Simulation summary

- Sn substituted for a single top-layer Si atom at the Mo/Si-terminated (110) face of the tetragonal phase of MoSi2, Sn relaxes off the site: RPBE on rescaled rev-vdW-DF2 geometries (remark: the same calculation in rev-vdW-DF2 missed its lab check on pure metals) E_sub (Sn replacing Si, solid α-Sn and solid Si references) 0.21 eV, E_seg (vs. equivalent site 4.5 Å deep, negative when this site is preferred) -1.96 eV
- Hf at one N site 4.8 Å deep in the N-terminated ε-TaN(10-11) slab, Hf relaxes off the site: r2SCAN+rVV10 on rescaled rev-vdW-DF2 geometries (remark: the same calculation in rev-vdW-DF2 missed its lab check on pure metals; metastable, as a structure with a displaced host atom lies over 1 eV lower) substitutional energy of Hf in place of N (Hf from bulk Hf, N to NH3 gas − 3/2 H2) 11.34 eV
- Br substituting for one Ti atom at a depth of 5.1 Å in Si/Ti-terminated TiSi(210), axes b < c < a: rev-vdW-DF2 (remark: this method missed its lab check on pure metals) Br-for-Ti substitutional energy with μ(Br) = E(HBr, gas) − ½E(H2, gas) and μ(Ti) = E(solid Ti) per atom 5.62 eV
- Ge in place of one Ti atom 4.6 Å below the Si/Ti-terminated C54-TiSi2(131) surface, axes a < b < c: RPBE on rescaled rev-vdW-DF2 geometries (remark: the same calculation in rev-vdW-DF2 missed its lab check on pure metals) E_sub (Ge replacing Ti, solid Ge and Ti as references) 3.85 eV
- Hf-doped Mo(100) (one substitutional dopant, site 1.4 Å below the surface): BEEF-vdW on rescaled rev-vdW-DF2 geometries (remark: the same calculation in rev-vdW-DF2 missed its lab check on pure metals; run without spin, though it may be magnetic) E_sub (Hf replacing Mo, solid Hf and Mo as references) -0.16 eV, E_seg (vs. equivalent site 4.6 Å deep, negative when this site is preferred) -0.10 eV
- (10-10) face of ruthenium with one iridium atom incorporated substitutionally in its first atomic layer: rev-vdW-DF2 (remark: this method missed its lab check on pure metals) E_sub (Ir replacing Ru, solid Ir and Ru as references) -0.33 eV, E_seg (vs. equivalent site 4.6 Å deep, negative when this site is preferred) -0.10 eV
- Rh substituting for one Ti atom at a depth of 1.1 Å in Si/Ti-terminated Ti5Si3(0001): r2SCAN+rVV10 on rescaled rev-vdW-DF2 geometries (remark: the same calculation in rev-vdW-DF2 missed its lab check on pure metals; the slab may have a lower magnetic state) E_sub (Rh replacing Ti, solid Rh and Ti as references) -0.22 eV, E_seg (vs. equivalent site 3.8 Å deep, negative when this site is preferred) -0.03 eV